## Gd2Ni2In (Cmmm, No. 65)
DFT (r2SCAN) results
bulk modulus: 81 GPa

## Hf2NiGa3 (Cm)
DFT (r2SCAN) results
bulk modulus: 141 GPa

## CaTiTeO6 (P312, No. 149)
DFT (r2SCAN) results
bulk modulus: 111 GPa

## VNi15Al4 (P4/mmm, No. 123)
DFT (r2SCAN) results
bulk modulus: 210 GPa

## Ra2BaO3 (P-3m1, No. 164)
DFT (r2SCAN) results
bulk modulus: 70 GPa

## Ti3W2MoB4 (Amm2, No. 38)
DFT (r2SCAN) results
bulk modulus: 265 GPa

## CrMnSb2 (P-3m1, No. 164)
DFT (r2SCAN) results
bulk modulus: 67 GPa

## BaYAgTe3 (Cmcm)
r2SCAN+rVV10 results
bulk modulus: 41 GPa